GGA-PBE run on TaSbSe5 (space group #107) finished: density of states within about 0.2 eV of the Fermi level = 0.450 states/eV per atom